Calculated properties

compound; system; method; ⁷Li principal hyperfine coupling constant of smallest magnitude [MHz]; A(⁷Li) principal value (middle in magnitude) [MHz]; ⁷Li principal hyperfine coupling constant of largest magnitude [MHz]
α-gallium nitride; Li_Ga–O_N, charge +1, spin 1, about C1 symmetry, nucleus: Li with 1 O at 1.91 Å and 3 N at 1.94 to 2.31 Å, part of the defect, 2.23 Å from the atom with the most spin; HSE06; -0.01; -1.31; -5.21